First-principles data

We ran r²SCAN on InNa2NpS4 (space group No. 10) and found that its magnetic moment is 0.00 μB per atom.